Simulation summary

When Cu at the Zr position in m-zirconium dioxide (charge -2, spin 1/2, about C1 symmetry, nucleus: Zr with 7 O at 1.99 to 2.29 Å, 3.75 Å from the atom with the most spin) is calculated with HSE06 (remark: hardly checked against measurements for such a metal; the isotropic part is numerically unsure by about 3 MHz; the isotropic part lacks core polarization), the principal ⁹¹Zr hyperfine value (smallest in size) is -3.31 MHz, the principal ⁹¹Zr hyperfine value (middle in size) is -3.64 MHz and the principal ⁹¹Zr hyperfine value (largest in size) is -5.78 MHz.